Compound  System  Functional  Remark  Result
the aqueous cleavage of the Si-H bond of SiH(NH2)2-H (a cluster model of hydrogen-rich nitride or polysilazane) by F⁻  3 further explicit waters, etchant at 1 mol/L, associative path  B3LYP-D4/C-PCM  this method missed its lab check  Gibbs free energy increase at 25 °C between the two points that define the ωB97M-V barrier 89.0 kJ mol⁻¹
amorphous In-Ga-Zn-O (In:Ga:Zn = 5:1:6)  O atom (neighbours Zn at 1.85 Å (which has 3 O), Ga at 1.85 Å (4 O), Zn at 2.00 Å (4 O), Zn at 2.40 Å (4 O); 3.93 Å from the defect) at an O vacancy (charge +2; the missing O was bonded to 1 In and 3 Zn; nearest metals Zn at 2.2 Å, In at 2.3 Å, Zn at 2.3 Å, Zn at 2.9 Å and Zn at 3.7 Å), 1 eV broadening, energy scale calibrated to ZnO's measured peak  r²SCAN with a full core hole  such values missed their lab check; a learned potential made the glass; includes a lasting rearrangement of the glass  O K-edge absorption threshold (taken at a cross-section of 0.25 Mb) 532.27 eV; center of gravity of the O K-edge absorption from 528 to 548 eV 538.60 eV; O K-edge XAS peak position (1st of 3 peaks) 534.7 eV; photon energy of O K-edge absorption peak 2 of 3 538.0 eV; photon energy at the 3rd of 3 O K-edge absorption maxima 545.0 eV
chlorinated (0001) surface of α-Al2O3 carrying 5.1 terminal (singly bonded) Cl and 5.1 bridging OH per nm²  C atom (in C9H21O3Ti; bonded to H, O and 2 C; one of 3 alike) of the adsorbed product of the step O-H* + Ti(OiPr)4 → O-Ti(OiPr)3* + iPrOH, coverage 0.73 per nm²  r²SCAN ΔSCF on r²SCAN+rVV10 geometries  its lab check passed, but had no case like this; the product may have lower forms  C 1s binding energy (referenced to the vacuum level of the adsorbate-free surface, calibrated to one measured line) 293.13 eV
(101) surface of α-cristobalite SiO2 with 4.9 Q³ silanols per nm²  reaction O-Si(SiCl3)Cl2* + H2O → O-SiCl2(OH)* + SiHCl3 (co-reactant's ligand exchange; following O-H* + Si2Cl6 → O-Si(SiCl3)Cl2* + HCl; the grafted Si is bonded to one O of the surface; SiCl3 = trichlorosilyl), 1.63 nm² cell  HSE06-D3(BJ)//r²SCAN+rVV10  other bonds change too  calculated HOMO–LUMO gap of the thin slab after reaction (including surface states, any gaseous by-product removed) 7.53 eV; top of the slab's occupied states referenced to vacuum after the step once any gaseous product has left -8.66 eV; vacuum-referenced LUMO level of the slab after the step and desorption of any gaseous product -1.13 eV
amorphous In-Ga-Zn-O (In:Ga:Zn = 2:1:2)  O atom (bonded to 1 In, 2 Ga and 1 Zn; to 1 In, 1 Ga and 1 Zn without the defect; 3.19 Å from the defect) at an O vacancy with one H 2.9 Å away (charge -1; as H on metal; the missing O was bonded to 2 Ga and 1 Zn; the metals nearest to the vacant site are In at 2.1 Å, In at 2.1 Å, Zn at 2.2 Å, Zn at 3.3 Å and Ga at 3.4 Å)  r²SCAN  such values missed their lab check; a learned potential made the glass; it may ionize in a larger cell; metals trap two of the electrons, and in HSE06 such forms are almost never as stable as charge +1; includes a lasting rearrangement of the glass  oxygen-17 quadrupolar coupling C_Q 4.81 MHz; asymmetry parameter of the nuclear quadrupole interaction 0.16
amorphous In-Ga-Zn-O (In:Ga:Zn = 1:1:2)  O atom (bonded to 2 Ga and 1 Zn; 2.65 Å from the defect) at an O vacancy with one H 3.1 Å away (charge -1; as H on metal; the missing O was bonded to 2 Ga and 1 Zn; the metals nearest to the vacant site are In at 1.8 Å, Zn at 2.1 Å, Ga at 2.7 Å, In at 3.0 Å and Ga at 3.1 Å)  r²SCAN  not checked against measurements; a learned potential made the glass; it may ionize in a larger cell; metals trap two of the electrons, and in HSE06 such forms are almost never as stable as charge +1; without the cell's charged background, about 0.2 eV higher per unit of positive charge; with the core hole its sign may differ  O 1s binding energy shift in the initial-state approximation, relative to the O mean in the pristine film -0.10 eV; initial-state O 1s core-level binding energy shift relative to the same atom in the defect-free structure 0.14 eV
mixed H/F-terminated Si(111) obtained by exchanging 5.2 H per nm² for F on the fully H-capped top Si atoms  one impact of a neutral 50 eV Ar atom, incident along the normal, on a line that passes 1.28 Å from F 1.6 Å above the top and 1.25 Å from Si 0.1 Å below the top, slab at 0 K, at the moment of the greatest force on the projectile  r²SCAN+rVV10 on r²SCAN geometries  not checked against measurements; one trajectory, not a mean  potential energy V (zero for the slab at rest with the projectile far away) 24.55 eV
a-In-Zn-O (cation ratio In:Zn = 5:1)  O atom (bonded to 4 In; 3.36 Å from the defect) at an O vacancy (charge +2; the missing O was bonded to 3 In; nearest metals In at 2.3 Å, In at 2.4 Å, In at 2.4 Å, In at 3.2 Å and In at 3.5 Å)  r²SCAN  not checked against measurements; a learned potential made the glass; without the cell's charged background, about 0.2 eV higher per unit of positive charge; with the core hole its sign may differ  O 1s binding energy shift in the initial-state approximation, relative to the O mean in the pristine film 0.46 eV; initial-state O 1s core-level binding energy shift relative to the same atom in the defect-free structure 0.02 eV
a single Sn adatom on Ru(0001), with a full layer of H in fcc hollows  -  transition-state theory on RPBE with r²SCAN+rVV10's prefactor  the same calculation in r2SCAN+rVV10 missed its lab check on barriers  surface-diffusion hop rate per path, lowest-barrier direction, 25 °C 68 s⁻¹; surface-diffusion hop rate per path, lowest-barrier direction, 100 °C 9700 s⁻¹; surface-diffusion hop rate per path, lowest-barrier direction, 250 °C 2.7e+06 s⁻¹; surface-diffusion hop rate per path, lowest-barrier direction, 400 °C 6.3e+07 s⁻¹
adsorbed CHCHCCHCCH on Rh(100)  -  rev-vdW-DF2  -  minimum adsorbate–surface C–Rh distance 1.98 angstrom; length of the longest C-C bond within the adsorbed species 1.47 angstrom
ZrO2 + 18.8 at.% Tm (cation basis), orthorhombic Pbca, antipolar, with 4.69% of O sites empty to balance the dopant charge  stress-free, one quasi-random Zr26Tm6O61 cell  PBEsol  not checked against measurements; the polar phase is strongly distorted; a more distorted form of the stress-free antipolar phase is lower  relative energy (polar Pca2_1 phase = 0) 2.3 meV per formula unit
H_i in a-In-Sb-O (In:Sb = 5:1)  mean over sites  HSE06 (relaxed in HSE06) + transition-state theory with r²SCAN prefactors  a learned potential made the glass; not checked against measurements; in r2SCAN it would probably ionise first at some sites  log10 of the hop rate (s⁻¹) for the lowest-barrier H jump between metal atoms, charge state -1, 100 °C 5.9; log10 of the hop rate (s⁻¹) for the lowest-barrier H jump between metal atoms, charge state -1, 250 °C 7.9; log10 of the hop rate (s⁻¹) for the lowest-barrier H jump between metal atoms, charge state -1, 400 °C 9.1
perovskite BaTiO3 with 2 Ba replaced by Pb in a supercell of 8 formula units  one quasi-random cell, stress-free, space group Cm, pseudocubic axes a ≤ b ≤ c  r²SCAN+rVV10  not checked against measurements; includes local shifts around the defects  average polar displacement of Ti along a 0.063 angstrom; average Ti polar off-centering along b 0.063 angstrom; average polar shift of Ti in the c direction 0.179 angstrom
gaseous ZrO2  name: zirconium dioxide  binary-encounter-Bethe (BEB) theory on G0W0 levels//ωB97X-D3(BJ)  not checked against measurements  Maxwellian EII rate coefficient at kT_e = 2 eV 4e-16 m³/s; Maxwellian EII rate coefficient at kT_e = 3 eV 2.9e-15 m³/s; Maxwellian EII rate coefficient at kT_e = 5 eV 1.6e-14 m³/s; Maxwellian EII rate coefficient at kT_e = 10 eV 7.2e-14 m³/s
amorphous In-Ga-Zn-O (In:Ga:Zn = 1:3:6)  In atom (bonded to 5 O; 3.49 Å from the defect) at interstitial H (charge -1; as H on metal; nearest metals Zn at 1.7 Å, Zn at 1.7 Å, Ga at 2.9 Å, Zn at 3.1 Å and Ga at 3.4 Å)  HSE06 on r²SCAN geometries  such values missed their lab check, which had only other elements; a learned potential made the glass; usually not the lowest form at this charge  QCC C_Q for In-115 -160 MHz
the reaction Al(N(CH3)2)2(Cp)* → Al(N(CH3)2)(Cp)* + N(CH3)2* on Al-terminated Ni2Al3(10-11)  -  harmonic transition-state theory on rev-vdW-DF2  this method missed its lab check on barriers; an adsorbate's ring lies on the surface, and has nearly left its metal  log10(k_f/s⁻¹) at 200 °C 4.1; log10(k_f/s⁻¹) at 300 °C 5.8; log10(k_f/s⁻¹) at 400 °C 7.0
atomic Cl on a single SnS2 sheet (1T polytype, isolated adatom)  -  PBEsol  the same calculation in r2SCAN+rVV10 missed its lab check on barriers  hopping diffusion barrier E_hop along the lowest-barrier direction 0.343 eV
NF3 on freestanding 1L-WS2  coverage 0.72 per nm², intact  HSE06-D3//r²SCAN+rVV10  not checked against measurements  adsorbate binding energy E_b (more negative = stronger binding) -0.17 eV
β-Si3N4(0001) with 6.0 NH2 and 6.0 NH per nm²  band of the symmetric N-H stretch of weakly hydrogen-bonded NH2 bonded to Si (one mode per cell) at the reacting site after the step N-H* + RuCp2 → N-Ru(C5H5)* + CpH, 1.5 nm² cell  HSE06-D3(BJ)  the product may have lower forms  mean length of the bonds involved in the stretch 1.009 angstrom
gas-phase dissociative ionization e⁻ + Fe(chd)(CO)3 → Fe(CO)3⁺ + chd + 2 e⁻  chd: 1,3-cyclohexadiene  ωB97M-V//ωB97X-D3(BJ)  not checked against measurements; far from the other functionals  0 K thermochemical limit for the reaction 8.98 eV
gas-phase protolysis Pt(CH3)2(cod) + H2O2 → Pt(CH3)(OOH)(cod) + CH4  cod: 1,5-cyclooctadiene  r²SCAN-D4//ωB97X-D3(BJ)  the same calculation in ωB97M-V missed its lab check on transition metals' reaction enthalpies  reaction enthalpy ΔH_r (298 K) -68.0 kJ mol⁻¹
ZrN(100), initially unterminated, after 9.5 N/nm² were exchanged for 3 F each  reaction N(surface) + 3/2 F2(g) → 3 F(surface) + 1/2 N2(g), 0.84 nm² cell  rev-vdW-DF2//r²SCAN+rVV10  not checked against measurements; a rebuilt layer, which a real surface needn't reach; its electronic state is in doubt  average reaction energy from zero to this coverage -10.77 eV
single Al adatom at an Ag-substituted B-type step of Al(111), with every second edge atom replaced by Ag  -  transition-state theory on r²SCAN+rVV10  this method missed its lab check on barriers; the adatom is metastable, as it's lower once it enters or rearranges the surface; the added element's arrangement is assumed  rate constant k(25 °C) per path for hops along the step's lower edge 1.4e+06 s⁻¹; rate constant k(100 °C) per path for hops along the step's lower edge 2.8e+07 s⁻¹; rate constant k(250 °C) per path for hops along the step's lower edge 8.1e+08 s⁻¹; rate constant k(400 °C) per path for hops along the step's lower edge 5.3e+09 s⁻¹
SiO2/GaN(1-100)  Ga atom (bonded to 1 H at 1.54 Å and 3 N at 1.97 to 2.01 Å; bonded to the added H; 0.7 Å into the GaN from the interface) at an N vacancy with added 2 H (charge 0; spin moment 1 μB; 0.3 Å into the amorphous SiO2 from the interface) in a stack  PBEsol ΔSCF on HSE06 geometries  atoms' shifts narrowly missed their lab check; one small model of the interface; atoms move off their sites; a lower structure may be missing  initial-state contribution to the Ga 2p core-level shift relative to the mean line position inside defect-free GaN -0.30 eV; final-state shift ΔE_fin(Ga 2p) relative to the defect-free GaN interior mean 0.13 eV
a-In-Ga-O (cation ratio In:Ga = 1:2)  O atom (bonded to 1 In and 2 Ga at 1.83 to 2.14 Å), defect-free, quenched sample 3  LAK on r²SCAN geometries  such values missed their lab check; a learned potential made the glass  oxygen-17 quadrupolar coupling C_Q 4.63 MHz
amorphous ZrO2/amorphous Al2O3 heterostructure  O atom (bonded to 4 Zr at 2.15 to 2.68 Å; 5.1 Å from the defect's centre; 5.1 Å into the amorphous ZrO2 from the other interface) at an O vacancy (charge 0; 5.6 Å into the amorphous ZrO2 from the interface) in a stack  HSE06 ΔSCF  atoms' shifts narrowly missed their lab check; one small model of the interface  ΔBE (O 1s, same atom, with defect minus without) -0.09 eV
hydroxylated (-111) face of monoclinic-phase HfO2 bearing 2.3 terminal and 2.3 bridging OH groups per square nanometer  N atom (in C6H18HfN3; bonded to 2 C and Hf) of the adsorbed product of the step O-H* + HfCp(NMe2)3 → O-Hf(NMe2)3* + CpH, coverage 0.76 per nm²  r²SCAN ΔSCF on r²SCAN+rVV10 geometries  not checked against measurements; the product may have lower forms  nitrogen 1s core-electron binding-energy shift relative to N bonded to 2 C and Hf in gaseous HfCp(NMe2)3, averaged over 3 such atoms -0.18 eV; initial-state contribution to the N 1s core-level binding-energy shift relative to N bonded to 2 C and Hf in gaseous HfCp(NMe2)3, averaged over 3 such atoms 0.59 eV; final-state component of the N 1s XPS shift relative to N with 2 C and Hf neighbors in gaseous cyclopentadienyltris(dimethylamido)hafnium, a mean over 3 such atoms -0.77 eV
elementary step *SiH2CH3 → *SiHCH3 + *H on the Si/Ti-terminated (131) facet of TiSi2 (C54 structure, a < b < c)  -  rev-vdW-DF2  this method missed its lab check  activation energy from the adsorbed reactant 0.34 eV
gas-phase adduct of SiF4 with HN(CH3)2 preceding protonolysis to SiF3N(CH3)2 and HF  singlet  ωB97X-D3(BJ)  -  r_H–F (bond formed during the reaction) 2.53 angstrom; Mayer bond order of the H–F bond formed in the reaction 0.00
GaAlAs2 (P-4m2) with C on 12.5% of the Al sites (1.4×10²¹ cm⁻³)  ordered alloy, periodic array of neutral dopants, at the undoped r2SCAN lattice, no spin-orbit coupling  HSE06 on r²SCAN geometries  not checked against measurements  total magnetic moment per dopant 0.50 μB; site-projected magnetic moment of C 0.06 μB; magnetic moment on the atoms neighboring C 0.10 μB
Cu substituting for Si at the coincidence interface of Si-terminated CoSi2(111) with bcc Ta(110)  most stable site, one solute atom per 1.22 nm², matched at 5:8 surface cells, rotated by 24.7°, Ta strained by 0.5% and -1.5%  r²SCAN  an idealized interface, with no sites tried inside the Ta  minimum Cu-Si distance from the solute 2.35 angstrom; minimum Cu-Co distance from the solute 2.44 angstrom; Cu solute charge from Bader analysis -0.08 e; V_Voronoi of the Cu solute 12.9 Å³
gas-phase ligand exchange between ZrCl4 and Ga(CH3)3 to form Zr(CH3)Cl3 and Ga(CH3)2Cl  -  collision-limit rate theory on PW6B95-D3(BJ)//ωB97X-D3(BJ)  not checked against measurements; no saddle was found, and the real rate may be far lower  log10 of the upper-bound bimolecular rate constant in cm³/(molecule·s) at 100 °C (high-pressure limit) -13.4; log10 of the upper-bound bimolecular rate constant in cm³/(molecule·s) at 200 °C (high-pressure limit) -12.3; log10 of the upper-bound bimolecular rate constant in cm³/(molecule·s) at 300 °C (high-pressure limit) -11.6; log10 of the upper-bound bimolecular rate constant in cm³/(molecule·s) at 400 °C (high-pressure limit) -11.0